{"formula": "atomic F adsorbed on hydroxylated monoclinic HfO2(-111), with 2.3 terminal OH, 2.3 bridging OH and 2.3 H2O per nm²", "case": "coverage of 0.76 nm⁻²", "xc": "r2SCAN+rVV10", "minimum F-Hf distance between adsorbate F and surface Hf [Å]": 2.00, "min. d(H···F), H-bond with surface O-H as the donor [Å]": 1.84}
{"formula": "Al₂SiO₅ glass", "case": "one H2O molecule, diffusion bottleneck of a single cell, in an Al4Si2O6 ring, centered 1.54 Å from the closest atom of the guest-free glass, closest contact d(H–O) = 1.48 Å", "xc": "rev-vdW-DF2 on r2SCAN+rVV10 geometries", "remark": "not checked against measurements; a learned potential made the glass; bonds of the glass change; for the intact gas, which may also react with the glass; a lower path may be missing", "permeation energy barrier ΔE_perm (top of the easiest pathway through the glass, with the free gas as zero) [eV]": 0.59, "diffusion barrier (highest point on the lowest-barrier path through the glass, relative to the lowest-energy site) [eV]": 1.86}